Relaxed structures from a DFT study of interstitial H near the interface of Al2O3 on Ge(001)

They can include metastable forms and reference structures, such as a clean host or a free molecule. Learned potentials proposed many of the starting structures, and made any amorphous part.

A periodic cell (Al52Ge96H5O90, charge -1), relaxed in r2SCAN:
243
Lattice="11.3521 0 0 0 11.3521 0 0.9681 0.4424 29.8057" pbc="T T T"
O 8.555 8.702 0.102
Ge 5.004 10.478 0.497
Ge 3.763 3.64 0.632
Ge 7.459 1.392 0.713
Ge 10.601 4.743 0.758
Ge 1.061 6.456 0.766
Ge 7.483 7.371 0.806
Ge 2.108 1.77 0.862
Ge 9.917 9.671 0.88
Ge 5.887 2.916 1.826
Ge 0.252 2.902 2.024
Ge 2.982 5.565 1.974
Ge 5.842 8.679 2.001
Ge 3.305 0.063 2.073
Ge 8.834 5.749 2.093
Ge 0.223 8.364 2.084
Ge 8.749 11.351 2.2
Ge 7.281 4.317 3.346
Ge 4.431 7.111 3.31
Ge 1.727 9.936 3.331
Ge 4.636 1.517 3.499
Ge 10.222 1.465 3.459
Ge 1.658 4.243 3.554
Ge 10.151 7.139 3.626
Ge 7.315 9.925 3.555
Ge 8.728 2.894 4.807
Ge 5.908 5.761 4.785
Ge 3.066 8.514 4.813
Ge 0.333 11.39 4.816
Ge 3.138 2.866 4.908
Ge 0.245 5.68 4.942
Ge 5.962 11.414 4.931
Ge 8.747 8.57 4.982
Ge 4.488 9.963 6.244
Ge 1.71 1.447 6.3
Ge 7.38 1.486 6.316
Ge 4.532 4.342 6.27
Ge 10.144 4.28 6.288
Ge 1.668 7.14 6.302
Ge 7.309 7.127 6.309
Ge 10.224 10.021 6.283
Ge 5.942 2.921 7.697
Ge 11.599 2.882 7.681
Ge 3.111 5.739 7.701
Ge 8.759 5.719 7.703
Ge 0.254 8.576 7.703
Ge 5.912 8.589 7.691
Ge 3.117 11.379 7.702
Ge 8.819 11.437 7.717
Ge 4.529 1.479 9.115
Ge 10.214 1.5 9.143
Ge 1.671 4.32 9.106
Ge 7.368 4.316 9.124
Ge 4.508 7.18 9.108
Ge 10.175 7.155 9.128
Ge 1.675 9.996 9.103
Ge 7.356 10.01 9.106
Ge 3.062 2.871 10.523
Ge 8.782 2.911 10.546
Ge 5.959 5.774 10.481
Ge 11.626 5.755 10.548
Ge 3.078 8.589 10.507
Ge 8.759 8.592 10.541
Ge 11.654 11.439 10.518
Ge 5.985 11.461 10.551
Ge 4.528 4.344 11.824
Ge 4.484 10.033 11.879
Ge 10.201 10.065 11.893
Ge 1.662 1.472 12.022
Ge 7.411 1.518 12.024
Ge 10.226 4.299 11.957
Ge 1.673 7.225 11.976
Ge 7.322 7.168 11.964
Ge 5.911 3.007 13.311
Ge 3.152 5.74 13.256
Ge 8.808 5.744 13.325
Ge 5.848 8.634 13.308
Ge 11.605 8.728 13.356
Ge 3.124 11.394 13.403
Ge 8.929 11.476 13.421
Ge 11.534 2.83 13.466
Ge 1.78 4.286 14.644
Ge 7.327 10.065 14.608
Ge 4.631 1.464 14.734
Ge 10.172 7.272 14.684
Ge 7.424 4.304 14.772
Ge 4.449 7.178 14.752
Ge 1.614 10.134 14.922
Ge 10.1 1.603 15.15
Ge 11.744 5.856 15.838
Ge 6.438 0.479 15.987
Ge 6.244 6.048 15.989
Ge 8.546 8.559 16.02
Ge 3.096 2.78 16.105
Ge 2.758 8.346 16.146
Ge 7.916 2.47 16.372
Ge 0.55 0.443 16.564
O 7.458 7.222 16.669
O 1.469 7.052 16.817
H 11.027 5.167 17.011
O 1.75 1.914 17.092
O 6.375 3.166 17.36
O 3.579 9.116 17.448
O 9.102 9.496 17.357
H 5.922 11.51 17.376
O 3.573 3.553 17.637
O 5.749 5.864 17.716
O 8.701 2.344 18.052
O 11.69 11.016 18.084
O 6.47 9.16 18.167
Al 5.235 4.236 18.394
Al 6.589 7.358 18.543
Al 1.825 3.169 18.57
Al 0.987 6.772 18.587
Al 4.778 9.186 18.671
O 1.689 5.107 18.796
Al 7.052 2.448 18.972
O 11.395 3.085 18.983
Al 8.35 9.385 18.969
O 5.777 1.311 19.176
O 1.265 8.348 19.168
O 10.747 6.223 19.328
O 8.138 7.59 19.37
Al 11.692 9.799 19.382
Al 9.854 2.237 19.55
O 5.059 7.703 19.576
O 6.599 3.986 19.711
O 4.357 4.783 19.824
O 10.057 9.182 19.818
O 4.452 10.431 19.882
Al 11.186 4.597 20.046
O 7.707 10.681 20.008
O 2.476 3.032 20.217
Al 6.025 11.321 20.167
O 8.097 1.924 20.347
Al 2.706 4.953 20.325
Al 9.785 7.458 20.315
O 10.244 0.717 20.56
O 9.76 3.759 20.699
O 1.35 10.729 20.681
Al 5.628 4.439 21.139
O 2.958 6.612 21.057
Al 3.096 10.525 21.053
O 1.06 5.001 21.275
Al 4.534 7.531 21.279
Al 8.484 0.347 21.363
Al 8.398 3.135 21.633
Al 11.605 0.464 21.652
O 5.648 6.143 21.676
O 11.184 7.432 21.706
O 8.788 7.003 21.795
Al 2.72 2.42 21.865
Al 1.407 6.653 21.914
O 6.308 11.606 21.921
O 3.468 0.692 21.982
O 4.544 3.315 22.048
O 3.511 9.051 21.97
O 6.273 8.527 22.078
O 0.973 1.911 22.316
O 7.224 4.211 22.336
Al 7.079 6.97 22.266
O 8.802 1.686 22.588
O 8.493 10.367 22.679
Al 4.956 0.666 22.995
Al 10.045 7.155 23.038
Al 6.782 9.847 23.127
O 11.292 10.921 23.169
O 2.557 3.287 23.494
O 1.777 6.726 23.566
Al 3.864 9.156 23.722
Al 4.281 3.494 23.8
O 5.151 10.439 23.801
O 7.406 6.421 23.911
Al 0.883 2.707 24.043
Al 9.761 10.311 23.966
Al 7.12 4.511 24.154
O 10.433 5.826 24.163
O 4.481 7.661 24.225
O 10.006 8.515 24.163
O 4.838 1.861 24.282
Al 8.817 1.888 24.314
O 10.318 2.886 24.39
O 5.282 4.784 24.529
O 7.347 2.773 24.613
Al 1.077 10.957 24.577
Al 0.808 5.975 24.696
O 2.64 10.093 24.656
O 7.16 9.113 24.828
O 9.062 11.616 25.014
O 1.349 1.279 25.077
O 0.819 4.282 25.184
Al 10.024 4.41 25.33
Al 4.867 6.412 25.317
Al 7.657 7.432 25.331
O 8.282 4.763 25.587
O 11.273 10.102 25.61
Al 10.696 8.322 25.921
Al 5.313 1.453 25.96
O 11.991 7.069 26.076
O 6.643 11.694 26.147
O 6.307 6.873 26.345
Al 6.5 9.944 26.302
O 3.561 6.028 26.446
O 9.038 7.671 26.396
Al 3.31 10.208 26.403
O 3.817 0.653 26.472
O 2.771 3.191 26.645
Al 2.191 1.506 26.775
Al 8.428 11.738 26.753
O 5.823 2.907 26.865
Al 7.524 3.693 26.877
O 8.506 2.205 27.026
Al 0.881 3.861 26.966
O 10.433 4.023 27.036
O 2.772 8.584 26.969
O 4.941 9.585 26.965
Al 2.067 6.965 27.206
O 1.774 11.044 27.267
O 7.972 9.996 27.354
Al 3.321 4.609 27.474
Al 11.333 10.588 27.466
O 10.045 0.413 27.579
O 12.002 2.202 27.56
H 5.359 3.263 27.657
O 10.724 8.929 27.655
Al 10.178 2.266 27.815
O 1.664 5.205 27.807
Al 8.996 8.664 27.959
O 7.155 4.862 28.124
Al 6.569 6.492 28.123
Al 3.995 8.498 28.389
O 4.5 4.314 28.698
O 2.533 7.319 28.944
O 5.269 7.39 28.855
O 8.015 7.446 28.887
H 5.597 10.441 28.925
Al 2.252 11.026 29.041
O 2.736 1.355 29.143
H 10.955 4.871 29.214
O 11.861 10.742 29.334
O 3.408 9.84 29.412
O 9.663 2.517 29.506
O 7.277 0.696 29.743

A periodic cell (Al52Ge96H5O90, charge +1), relaxed in HSE06:
243
Lattice="11.3521 0 0 0 11.3521 0 0.9681 0.4424 29.8057" pbc="T T T"
O 8.511 8.686 0.046
Ge 2.045 1.885 0.54
Ge 4.329 4.222 0.475
Ge 5.011 10.567 0.461
Ge 7.475 1.425 0.688
Ge 10.565 4.876 0.836
Ge 1.068 6.566 0.815
Ge 7.44 7.408 0.811
Ge 9.843 9.682 0.851
Ge 3.338 0.288 1.929
Ge 5.995 2.976 1.894
Ge 0.306 3.01 1.95
Ge 3.054 5.746 1.977
Ge 5.839 8.784 1.982
Ge 0.221 8.486 2.076
Ge 8.762 0.051 2.182
Ge 8.826 5.877 2.162
Ge 1.752 10.109 3.245
Ge 4.476 7.247 3.344
Ge 10.282 1.528 3.398
Ge 7.335 4.405 3.403
Ge 4.637 1.621 3.483
Ge 1.764 4.291 3.485
Ge 7.337 9.991 3.549
Ge 10.196 7.247 3.65
Ge 0.364 0.125 4.798
Ge 8.806 2.96 4.793
Ge 5.933 5.853 4.804
Ge 3.085 8.671 4.776
Ge 5.984 0.143 4.897
Ge 3.177 2.948 4.923
Ge 0.32 5.744 4.882
Ge 8.776 8.66 4.998
Ge 4.523 10.06 6.239
Ge 1.74 1.519 6.296
Ge 7.419 1.558 6.285
Ge 4.565 4.428 6.28
Ge 10.219 4.355 6.262
Ge 1.705 7.237 6.255
Ge 7.349 7.202 6.319
Ge 10.259 10.109 6.279
Ge 8.843 0.158 7.709
Ge 0.289 2.954 7.68
Ge 5.985 2.988 7.683
Ge 3.135 5.833 7.684
Ge 8.812 5.78 7.685
Ge 0.283 8.642 7.684
Ge 5.94 8.664 7.685
Ge 3.149 11.454 7.702
Ge 4.569 1.545 9.109
Ge 10.246 1.566 9.134
Ge 1.71 4.394 9.098
Ge 7.417 4.373 9.11
Ge 4.541 7.247 9.104
Ge 10.215 7.215 9.119
Ge 1.711 10.051 9.091
Ge 7.391 10.072 9.102
Ge 6.017 0.163 10.549
Ge 3.099 2.933 10.515
Ge 8.814 2.964 10.545
Ge 5.997 5.828 10.464
Ge 11.657 5.81 10.547
Ge 3.106 8.641 10.507
Ge 8.79 8.641 10.535
Ge 11.683 11.491 10.501
Ge 4.57 4.394 11.816
Ge 4.52 10.077 11.877
Ge 10.239 10.111 11.882
Ge 1.694 1.519 12.008
Ge 7.447 1.56 12.023
Ge 10.261 4.344 11.957
Ge 7.357 7.209 11.961
Ge 1.705 7.27 11.979
Ge 5.944 3.047 13.306
Ge 3.184 5.773 13.253
Ge 8.837 5.777 13.328
Ge 5.879 8.666 13.306
Ge 11.633 8.77 13.356
Ge 3.152 11.433 13.392
Ge 8.963 11.509 13.415
Ge 11.561 2.861 13.46
Ge 1.808 4.312 14.639
Ge 7.366 10.091 14.602
Ge 4.66 1.5 14.719
Ge 10.198 7.31 14.685
Ge 7.46 4.323 14.779
Ge 4.485 7.201 14.751
Ge 1.661 10.152 14.919
Ge 10.14 1.612 15.149
Ge 11.78 5.894 15.83
Ge 6.465 0.506 15.969
Ge 6.274 6.06 15.994
Ge 8.566 8.578 16.034
Ge 3.114 2.79 16.098
Ge 2.797 8.356 16.153
Ge 7.959 2.474 16.362
Ge 0.588 0.432 16.563
O 7.466 7.251 16.675
O 1.516 7.067 16.816
H 11.06 5.219 17.013
O 1.779 1.904 17.076
O 6.39 3.139 17.38
O 9.119 9.486 17.386
H 5.959 11.515 17.357
O 3.614 9.107 17.464
O 3.59 3.54 17.639
O 5.8 5.844 17.721
O 8.723 2.332 18.042
O 11.725 10.994 18.08
O 6.502 9.159 18.213
Al 5.268 4.215 18.384
Al 6.626 7.349 18.537
Al 1.855 3.138 18.557
Al 1.003 6.756 18.576
Al 4.806 9.17 18.684
O 1.696 5.084 18.792
Al 7.065 2.398 18.959
O 11.427 3.052 18.973
Al 8.373 9.36 18.991
O 5.81 1.25 19.208
O 1.278 8.319 19.186
O 10.768 6.205 19.328
O 8.158 7.567 19.396
Al 11.711 9.774 19.373
Al 9.882 2.218 19.523
O 5.087 7.675 19.575
O 6.631 3.932 19.744
O 4.384 4.77 19.815
O 10.083 9.154 19.84
O 4.476 10.383 19.925
Al 11.214 4.573 20.012
O 7.739 10.639 20.061
O 2.505 3.004 20.213
Al 6.055 11.268 20.203
O 8.134 1.871 20.322
Al 2.72 4.919 20.305
Al 9.804 7.427 20.326
O 10.289 0.703 20.569
O 9.773 3.74 20.657
O 1.374 10.688 20.698
Al 5.631 4.43 21.116
O 2.966 6.569 21.058
Al 3.113 10.467 21.075
Al 4.53 7.486 21.248
O 1.077 4.951 21.261
Al 8.575 11.667 21.34
Al 8.396 3.129 21.559
Al 11.646 0.434 21.657
O 5.662 6.123 21.704
O 11.183 7.362 21.726
O 8.792 6.971 21.825
Al 2.733 2.384 21.855
Al 1.41 6.592 21.904
O 3.461 0.649 22.002
O 4.589 3.289 22.036
O 3.533 8.989 22.007
O 6.278 11.502 21.984
O 6.264 8.509 22.136
O 0.996 1.884 22.343
Al 7.087 6.977 22.276
O 7.273 4.205 22.351
O 8.797 1.694 22.555
O 8.526 10.358 22.695
Al 4.92 0.594 23.029
Al 10.056 7.098 23.056
Al 6.783 9.88 23.104
O 11.303 10.916 23.184
O 2.608 3.241 23.491
O 1.757 6.648 23.559
Al 4.323 3.461 23.762
Al 3.87 9.082 23.759
O 5.128 10.393 23.876
O 7.402 6.432 23.952
Al 9.791 10.261 23.981
Al 0.939 2.68 24.06
Al 7.124 4.59 24.094
O 10.409 5.776 24.242
O 10.02 8.457 24.177
O 4.854 1.83 24.288
Al 8.885 1.835 24.256
O 10.313 2.893 24.423
O 4.407 7.609 24.418
O 5.312 4.753 24.538
O 7.375 2.737 24.604
Al 1.078 10.951 24.594
Al 0.807 5.911 24.706
O 2.614 10.038 24.66
O 7.142 9.126 24.849
O 9.041 11.587 25.003
O 1.362 1.267 25.121
O 0.94 4.23 25.198
Al 9.954 4.388 25.385
Al 4.867 6.332 25.429
Al 7.637 7.472 25.361
O 11.233 10.076 25.583
O 8.167 4.699 25.676
Al 10.728 8.249 25.921
Al 5.193 1.421 25.989
O 12.075 7.015 26.087
O 6.6 0.393 26.199
Al 7.343 3.232 26.32
Al 6.445 9.979 26.287
O 6.321 6.867 26.442
O 9.043 7.617 26.398
Al 3.271 10.154 26.377
O 3.745 0.609 26.482
O 3.773 5.741 26.723
Al 8.425 11.677 26.743
O 5.604 3.019 26.798
Al 2.177 1.463 26.889
O 2.818 3.176 26.895
O 8.47 2.14 27.009
Al 0.97 3.809 26.951
O 10.473 4.001 27.019
O 2.825 8.494 26.976
O 4.902 9.636 26.983
Al 2.194 6.856 27.223
O 1.723 10.943 27.24
O 7.938 9.956 27.333
Al 11.274 10.557 27.423
Al 4.239 4.081 27.481
O 10.021 0.408 27.555
O 11.976 2.178 27.555
O 10.706 8.892 27.631
Al 10.161 2.278 27.786
O 1.451 5.27 27.871
Al 8.98 8.62 27.942
Al 6.352 6.789 28.232
Al 3.913 8.595 28.461
O 5.845 5.11 28.623
H 1.935 5.059 28.671
O 7.983 7.359 28.886
H 5.524 10.53 28.914
O 2.616 1.281 28.997
O 2.614 7.233 28.967
Al 2.123 10.966 29.016
O 5.298 7.796 29.081
H 10.933 4.996 29.285
O 11.755 10.743 29.291
O 9.621 2.585 29.448
O 3.994 3.641 29.405
O 3.276 9.852 29.497
O 7.28 0.768 29.701

A periodic cell (Al52Ge96H5O90, net moment 1 μB), relaxed in HSE06:
243
Lattice="11.3521 0 0 0 11.3521 0 0.9681 0.4424 29.8057" pbc="T T T"
O 8.571 8.731 0.096
Ge 4.438 4.229 0.354
Ge 5.018 10.483 0.521
Ge 2.147 1.881 0.634
Ge 7.447 1.385 0.734
Ge 10.608 4.79 0.793
Ge 1.067 6.493 0.811
Ge 7.508 7.43 0.841
Ge 9.916 9.695 0.895
Ge 5.915 2.901 1.903
Ge 3.093 5.667 1.907
Ge 3.281 0.138 1.962
Ge 0.308 2.926 1.957
Ge 5.877 8.736 2.049
Ge 8.842 5.787 2.116
Ge 0.234 8.41 2.103
Ge 8.778 11.381 2.215
Ge 4.462 7.178 3.34
Ge 1.745 9.998 3.309
Ge 10.266 1.513 3.441
Ge 7.307 4.342 3.372
Ge 4.597 1.519 3.481
Ge 1.766 4.255 3.453
Ge 10.171 7.172 3.64
Ge 7.358 9.966 3.587
Ge 0.352 0.074 4.807
Ge 8.766 2.925 4.811
Ge 5.926 5.793 4.795
Ge 3.082 8.575 4.816
Ge 5.968 0.097 4.919
Ge 3.159 2.894 4.904
Ge 0.32 5.691 4.873
Ge 8.777 8.597 5.008
Ge 1.727 1.478 6.297
Ge 7.394 1.519 6.306
Ge 10.204 4.314 6.259
Ge 4.552 4.368 6.271
Ge 1.689 7.165 6.283
Ge 7.331 7.151 6.319
Ge 4.514 9.999 6.252
Ge 10.253 10.056 6.289
Ge 0.27 2.909 7.681
Ge 5.961 2.947 7.698
Ge 8.802 5.74 7.687
Ge 3.125 5.764 7.695
Ge 0.275 8.594 7.697
Ge 5.93 8.613 7.696
Ge 3.138 11.411 7.702
Ge 8.828 11.462 7.712
Ge 4.548 1.504 9.12
Ge 10.228 1.524 9.136
Ge 1.691 4.343 9.108
Ge 7.4 4.338 9.112
Ge 4.523 7.199 9.107
Ge 10.197 7.177 9.127
Ge 1.698 10.015 9.096
Ge 7.375 10.031 9.11
Ge 3.078 2.891 10.527
Ge 8.797 2.928 10.546
Ge 5.982 5.793 10.472
Ge 3.092 8.605 10.509
Ge 8.775 8.606 10.543
Ge 11.669 11.457 10.506
Ge 11.642 5.774 10.551
Ge 6 11.478 10.555
Ge 4.551 4.361 11.82
Ge 4.5 10.046 11.882
Ge 10.221 10.08 11.886
Ge 1.674 1.487 12.02
Ge 7.427 1.532 12.027
Ge 10.241 4.314 11.959
Ge 1.687 7.24 11.982
Ge 7.337 7.181 11.968
Ge 5.925 3.021 13.313
Ge 3.167 5.748 13.256
Ge 8.819 5.751 13.331
Ge 5.861 8.642 13.312
Ge 11.616 8.744 13.361
Ge 3.136 11.407 13.401
Ge 8.946 11.483 13.415
Ge 11.542 2.838 13.466
Ge 1.788 4.294 14.644
Ge 7.343 10.077 14.604
Ge 4.637 1.482 14.732
Ge 10.175 7.288 14.687
Ge 7.435 4.309 14.784
Ge 4.463 7.181 14.756
Ge 1.639 10.137 14.924
Ge 10.12 1.591 15.145
Ge 11.759 5.877 15.835
Ge 6.452 0.499 15.974
Ge 6.251 6.048 16.003
Ge 8.545 8.564 16.03
Ge 3.092 2.781 16.11
Ge 2.776 8.345 16.154
Ge 7.955 2.465 16.354
Ge 0.568 0.428 16.564
O 7.442 7.242 16.68
O 1.489 7.06 16.819
H 11.044 5.202 17.021
O 1.754 1.903 17.09
O 6.368 3.159 17.384
O 9.097 9.482 17.378
H 5.953 11.497 17.361
O 3.588 9.101 17.467
O 3.563 3.542 17.65
O 5.772 5.849 17.732
O 8.707 2.348 18.039
O 11.695 10.999 18.084
O 6.475 9.161 18.206
Al 5.242 4.22 18.395
Al 6.598 7.354 18.538
Al 1.834 3.15 18.568
Al 0.977 6.762 18.576
Al 4.781 9.176 18.685
O 1.676 5.096 18.8
Al 7.042 2.417 18.951
O 11.405 3.066 18.985
Al 8.347 9.368 18.98
O 5.781 1.275 19.201
O 1.251 8.325 19.185
O 10.741 6.213 19.328
O 8.135 7.577 19.388
Al 11.689 9.781 19.374
Al 9.858 2.232 19.527
O 5.064 7.687 19.582
O 6.607 3.939 19.764
O 4.361 4.78 19.825
O 10.057 9.168 19.834
O 4.452 10.402 19.914
Al 11.189 4.586 20.024
O 7.712 10.656 20.039
O 2.481 3.025 20.225
Al 6.03 11.289 20.187
O 8.111 1.884 20.309
Al 2.699 4.938 20.314
Al 9.778 7.442 20.317
O 10.261 0.719 20.571
O 9.742 3.755 20.662
O 1.355 10.706 20.691
Al 5.602 4.445 21.136
O 2.947 6.59 21.064
Al 3.095 10.496 21.074
Al 8.533 0.331 21.331
O 1.052 4.975 21.269
Al 4.513 7.512 21.263
Al 11.625 0.451 21.65
Al 8.352 3.145 21.551
O 5.64 6.141 21.708
O 11.163 7.391 21.715
O 8.764 6.996 21.814
Al 2.709 2.417 21.873
Al 1.389 6.62 21.907
O 3.448 0.682 21.997
O 3.513 9.019 22.003
O 6.268 11.541 21.959
O 4.538 3.331 22.07
O 6.245 8.534 22.114
O 0.972 1.901 22.333
Al 7.062 7 22.28
O 7.232 4.211 22.36
O 8.742 1.707 22.547
O 8.498 10.371 22.676
Al 4.916 0.636 23.011
Al 10.028 7.134 23.041
Al 6.763 9.889 23.105
O 11.286 10.919 23.168
O 2.558 3.269 23.514
O 1.745 6.684 23.563
Al 4.273 3.495 23.81
Al 3.862 9.119 23.756
O 7.378 6.45 23.949
O 5.122 10.431 23.851
Al 9.769 10.276 23.952
Al 0.888 2.691 24.055
Al 7.1 4.608 24.104
Al 8.859 1.839 24.247
O 10.384 5.814 24.195
O 9.994 8.488 24.163
O 4.853 1.862 24.287
O 10.288 2.886 24.386
O 4.449 7.644 24.358
O 7.366 2.757 24.626
O 5.293 4.772 24.578
O 2.606 10.073 24.648
Al 1.055 10.956 24.586
Al 12.124 5.96 24.7
O 7.131 9.124 24.834
O 9.047 11.591 24.981
O 1.315 1.273 25.096
O 12.138 4.268 25.182
Al 10.004 4.403 25.341
Al 4.869 6.395 25.429
Al 7.635 7.475 25.37
O 8.208 4.733 25.633
O 11.234 10.085 25.591
Al 10.692 8.301 25.92
Al 5.214 1.381 25.961
O 11.99 7.046 26.082
O 6.615 11.715 26.142
Al 7.467 3.272 26.327
Al 6.438 9.963 26.281
O 9.033 7.67 26.406
Al 3.247 10.194 26.383
O 3.74 0.639 26.466
O 6.332 6.87 26.459
O 3.646 5.979 26.632
O 2.729 3.185 26.663
Al 8.44 11.659 26.721
Al 2.142 1.504 26.836
O 5.785 2.892 26.848
O 4.879 9.626 26.933
O 8.517 2.109 26.979
Al 12.193 3.859 26.965
O 10.392 4.017 27.03
O 2.723 8.577 26.976
Al 2.056 6.939 27.245
O 1.719 11.022 27.245
O 7.935 9.98 27.321
Al 11.307 10.57 27.458
O 11.943 2.205 27.552
Al 3.277 4.535 27.595
O 10.722 8.914 27.646
O 10.022 11.733 27.569
H 5.399 3.142 27.711
Al 10.148 2.248 27.822
O 1.63 5.191 27.822
Al 9 8.692 27.962
Al 6.448 6.818 28.276
Al 3.848 8.599 28.441
O 6.543 5.21 28.933
O 8 7.531 28.905
O 2.656 1.388 28.994
O 4.231 3.936 28.958
O 2.481 7.346 28.963
O 5.188 7.685 28.998
H 5.609 10.38 28.974
Al 2.165 11.072 29.028
H 10.975 4.959 29.234
O 11.802 10.777 29.319
O 9.582 2.537 29.469
O 3.313 9.923 29.451
O 7.256 0.718 29.748
